At the r2SCAN+SOC level, electrons as charge carriers in trigonal LaAgZnAs2 (lanthanum silver zinc arsenide) [P3m1, #156] (remark: The undoped crystal's own electrons and holes change the coefficient by 10 μV/K or more up to 10¹⁸ per cm³ at 600 K and up to 10¹⁹ at 900 K, and the second set's often at heavier doping and lower temperature too. Those values hang on the gap, and on giving electrons and holes the same relaxation time. r2SCAN usually makes a gap too narrow. HSE06 gives these bands a gap of 0.71 eV) shows a maximum PF/τ at 300 K of 19 ×10¹⁰ W/(m K² s), a maximum PF/τ at 600 K of 61 ×10¹⁰ W/(m K² s) and a maximum PF/τ at 900 K of 95 ×10¹⁰ W/(m K² s).
According to HSE06+SOC, electrons in Ag2HgSiTe4 [I-42m] has a max. power factor/τ (Seebeck magnitude ≥ 100 μV/K, T = 300 K) of 1.2 ×10¹⁰ W/(m K² s) and a max. power factor/τ (Seebeck magnitude ≥ 100 μV/K, T = 600 K) of 13 ×10¹⁰ W/(m K² s).